With PBEsol on HSE06 geometries, we obtain for Mn on the Y site in bixbyite Y2O3 (charge +1, spin 3/2, on the Y site with 6 O at a mean 2.28 Å, about S6 symmetry, nucleus: Mn with 6 O at 1.99 to 2.00 Å, part of the defect and with the most spin) (remark: not checked against measurements) an e²Qq/h (⁵⁵Mn) of 7.97 MHz.